Computed values

compound	space group	case	functional	remark	result
PbMnTeO6	P312, no. 149	neutral F in an interstitial position, 27-atom cell	PBEsol+DMFT	not the ground state	largest lasting moment of a d shell in the paramagnet 2.937 μB; largest instantaneous moment of a d shell 3.152 μB
Ag2GeSSe2(100) surface	Cmc21, no. 36	6.1 Å film	DFT (PBEsol)	-	surface energy 0.18 J/m2
SrAgBiSe3	P21/m	-	hybrid DFT (HSE06)	-	volume 27.6 Å³/atom
Cu5Mg(10-10) surface	R32, no. 155	7.8 Å film	DFT (PBEsol)	-	work function 4.13 eV
fergusonite LaNbO4	C2/c	As substituting for Nb, 1 in 4	hybrid DFT (HSE06)	-	mean distance from the doped site to its 4 nearest neighbours 1.701 Å
imiterite (HgAg2S2)	P21/c, no. 14	(010)-oriented surface, 3.9 Å film	PBEsol+D3(BJ)	-	calculated band gap 1.37 eV
SnCdPbS3(11-20) surface	P3m1, no. 156	8.1 Å film	DFT (r2SCAN)	-	surface energy 0.21 J/m2
CuRbC2	P42/mmc, no. 131	neutral C vacancy, 32-atom cell	r2SCAN+D3(BJ)-ATM	-	net spin moment of the cell 2 μB; largest spin moment on one atom 1.045 μB
K2HZnSbS4	P-1, no. 2	-	hybrid DFT (HSE06)	-	calculated widest gap near the Fermi level 3.757 eV; calculated gap between filled and empty levels 3.757 eV
Ga3NbTi4(100) surface	I4/mcm, no. 140	10.1 Å film	r2SCAN+D3(BJ)-ATM	-	net moment 0.48 μB/atom
NiRu4V3(100) surface	I4/mmm, no. 139	6.3 Å film	DFT (PBEsol)	-	surface energy 2.84 J/m2
AlCuRu4Mo2	R-3m, no. 166	-	DFT (PBEsol)	-	density of states within about 0.2 eV of the Fermi level 0.293 states/eV per atom; shear modulus (Hill average) 95.04 GPa; Young's modulus (Hill average) 255.7 GPa; elastic constant C11 423.1 GPa; elastic constant C12 221.1 GPa; elastic constant C13 186.2 GPa
AuPdCa	C2/m, no. 12	neutral Au-on-Ca antisite defect, 36-atom cell, from the pure elements	PET-MAD-S 1.6 (machine-learned potential)	-	defect formation energy 0.78 eV
SnPtSe4	P-3m1	neutral Se-on-Pt antisite, 24-atom cell	optB88-vdW	-	density of states within about 0.4 eV of the Fermi level 0.238 states/eV per atom
TaHf3Se8	-	neutral Se vacancy (site 1 of 4) in a sheet, 36-atom cell, from the pure elements	hybrid DFT (HSE06)	doubtful: it includes the strain energy of another functional's geometry	defect formation energy 2.68 eV
IrBa2O4	I4/mmm, no. 139	F dopant on an O site (next to 1 Ir), 1 in 20	r2SCAN+D3(BJ)	-	substitution energy -1.57 eV
Pb2SeTe(100) surface	Pmmn, no. 59	13.3 Å film	HSE12	doubtful: it includes the strain energy of another functional's geometry	surface energy 0.27 J/m2
LaPd5Ag2	I4/mmm	(100) surface, 8.3 Å film	hybrid DFT (HSE06)	-	calculated band gap 0.00 eV
LaYInGa	F-43m	-	DFT (PBEsol)	-	bulk modulus 62 GPa
NiY2Si3	P6/mmm, no. 191	-	DFT (PBEsol)	-	density of states within about 0.4 eV of the Fermi level 0.389 states/eV per atom
Zr6Hf3N(110) surface	Cmc21, no. 36	8.3 Å film	optB88-vdW	-	work function 3.92 eV
GaNiFe2	I4/mmm, no. 139	-	DFT (PBEsol)	-	density of states within about 0.4 eV of the Fermi level 0.864 states/eV per atom; spin polarisation near the Fermi level -18.84 %; largest spin moment on one atom 2.176 μB
Zn3MgS2Se2	Pm, no. 6	-	PET-OMat-S (machine-learned potential)	-	energy of formation -0.90 eV/atom
Nb2TaO6(001) surface	P42/mnm, no. 136	13.1 Å film	DFT (PBEsol)	-	work function 3.25 eV
MgSn4Te5	C2/m	Bi substituting for Sn (site 2 of 2), 1 in 12	hybrid DFT (HSE06)	-	calculated gap between filled and empty levels 0.000 eV
strontium mononitride(110) surface	C2/m, no. 12	9.0 Å film	WC	-	work function 2.19 eV
B2 ruthenium monoaluminide	Pm-3m, no. 221	Nb dopant on an Al site, 1 in 16	r2SCAN+SOC	-	substitution energy -0.23 eV
ZnAgZr6	Pm-3, no. 200	-	PET-MAD-S 1.6 (machine-learned potential)	-	volume 21.0 Å³/atom
TiHf6N7	R-3, no. 148	neutral N vacancy (next to 6 Hf), 28-atom cell	mBEEF	-	density of states within about 0.4 eV of the Fermi level 0.347 states/eV per atom
AlYCO	P63mc, no. 186	-	hybrid DFT (HSE06)	-	calculated smallest direct gap 3.135 eV; hole mass (harmonic mean over directions) 0.597 m_e
NbNaK2Se4	-	(100)-cut slab, about 12 Å thick (on the ordered crystal's own axes), with Te for the outermost Se	HISS+SOC	-	calculated band gap 2.27 eV
Sc4CoCu3	P4/mmm	(110) surface, 11.2 Å film	DFT (r2SCAN)	-	calculated band gap 0.00 eV